Calculated properties

As measured, NaTaO3 (Pnma) has a band gap of 4.1 eV (orthorhombic, direct).
Q: What does HSE06@PBE give for orthorhombic NaTaO3 (space group Pnma)?
A: The calculated electronic band gap is 4.51 eV.

Q: What does DFT-PBE give for ScY2AlO6 (space group R3)?
A: The theoretical density is 4.648 g/cm3, the average nearest-neighbor distance is 2.032 Å, the unit-cell parameter a is 5.427 Å, the lattice parameter c is 14.53 Å and the mean bond length between the Y site and its 6 nearest neighbours is 2.296 Å.

Q: What does DFT-PBE give for Li5Mg7Fe4 (space group R3m)?
A: The net magnetic moment μ is 0.30 μB per atom.

Q: What does DFT-PBEsol give for TiGeO4 (space group Cmmm) ((010) biaxial strain, ε = +1%)?
A: The average volume per atom is 10.1 Å3/atom.